Q: What does r2SCAN+rVV10 give for a Pb-on-In substitution (PbIn) (6-fold site) in orthorhombic Ba2In2O5 (1 in 8) (remark: doubtful)?
A: The net μ_spin per cell is 0.111 Bohr magnetons and the largest local magnetic moment (spin contribution) is 0.021 Bohr magnetons.

Task: estimate the LDA result for a Ga-on-C substitution (GaC) in rhombohedral beta-CuCNS (1 in 8) (remark: doubtful: the moment doesn't fit the electron count, so bands are partly filled on this k-mesh).
Answer: net μ_spin per cell 0.632 Bohr magnetons and largest local magnetic moment (spin contribution) 0.112 Bohr magnetons

Task: estimate the r2SCAN+D3(BJ)-ATM result for N substituting for O (4-fold site) in BaSrSe2O8 (R-3) (12.5% N).
Answer: net μ_spin per cell 1 Bohr magnetons and largest local magnetic moment (spin contribution) 0.625 Bohr magnetons

Task: estimate the SCAN+rVV10 result for Ru substituting for Ga in zinc-blende GaSb (F-43m) (1 in 16).
Answer: net μ_spin per cell 1 Bohr magnetons and largest local magnetic moment (spin contribution) 0.496 Bohr magnetons

Q: What does SCAN+rVV10 give for a Cd-on-Cu substitution (CdCu) in Ba3Sc2Cu2O5S2 (#139) (1 in 4)?
A: The net μ_spin per cell is 0.999 Bohr magnetons and the largest local magnetic moment (spin contribution) is 0.199 Bohr magnetons.

Q: What does PBEsol give for a Hg-on-Tl substitution (HgTl) in a sheet of calcium thallium iodide (CaTlI3) (1 in 6)?
A: The net μ_spin per cell is 1 Bohr magnetons and the largest local magnetic moment (spin contribution) is 0.341 Bohr magnetons.

Task: estimate the r2SCAN result for an Au-on-Zn substitution (AuZn) in iron zinc carbide (Fe3ZnC) (#221) (1 in 8) (remark: doubtful).
Answer: net μ_spin per cell 57.18 Bohr magnetons

Task: estimate the HSE06 result for a neutral Se vacancy in a sheet of Sn3S4Se2 (36-atom cell) (remark: doubtful).
Answer: net μ_spin per cell 0.000 Bohr magnetons

Q: What does PBEsol give for a neutral Fr vacancy (VFr) (8-fold site) in Fr2AsP2 (#69) (30-atom cell) (remark: doubtful)?
A: The net μ_spin per cell is 0.412 Bohr magnetons and the largest local magnetic moment (spin contribution) is 0.022 Bohr magnetons.

Task: estimate the r2SCAN result for a Be-on-Ni substitution (BeNi) in wolframite-type NiMoO4 (1 in 4) (remark: not the ground state).
Answer: net μ_spin per cell 6 Bohr magnetons and largest local magnetic moment (spin contribution) 1.659 Bohr magnetons

Task: estimate the HSE03 result for a neutral Te-on-Sb antisite in a sheet of MnSbTe (36-atom cell).
Answer: net μ_spin per cell 37.37 Bohr magnetons and largest local magnetic moment (spin contribution) 3.646 Bohr magnetons

Task: estimate the r2SCAN result for a Ta-on-Th substitution (TaTh) in rubidium lithium thorium oxide (Rb2Li2ThO4) (#12) (25% Ta) (remark: doubtful).
Answer: net μ_spin per cell 1 Bohr magnetons